Calculated properties

Crystal, Case, Method, Remark, D_0 [eV]
reaction ZrF₂(OH)₂(g) → ZrF(OH)₂(g) + F(g), -, CCSD(T)//ωB97X-D3(BJ), not checked against measurements, 6.73
the gas-phase dissociation WO(OH) → W(OH) + O, -, ωB97M-V//ωB97X-D3(BJ), not checked against measurements; a ground state's spin is unsure, 7.43
reaction C₆HF₅(g) → C₆F₅(g) + H(g), parent molecule: pentafluorobenzene, ωB97M-V//ωB97X-D3(BJ), not checked against measurements, 5.10
the gas-phase dissociation Ir(OH)2 → Ir(OH) + OH, -, B2GP-PLYP-D3(BJ)//ωB97X-D3(BJ), not checked against measurements; a ground state's spin is unsure, 3.91
CHF₂ + CHF₂ dissociation channel of the isolated CHF₂CHF₂ molecule, "parent molecule: 1,1,2,2-tetrafluoroethane", B2GP-PLYP-D3(BJ)//ωB97X-D3(BJ), not checked against measurements, 3.87
reaction SnBrI₃(g) → SnI₃(g) + Br(g), -, ωB97M-V//ωB97X-D3(BJ), not checked against measurements, 2.81
gas-phase dissociation Co(OMe)2 → Co(OMe) + OCH3, -, r²SCAN-D4//ωB97X-D3(BJ), not checked against measurements; a ground state's spin is unsure, 3.85
gas-phase dissociation WF6(PMe3) → WF6 + PMe3, -, ωB97M-V//ωB97X-D3(BJ), not checked against measurements, 0.64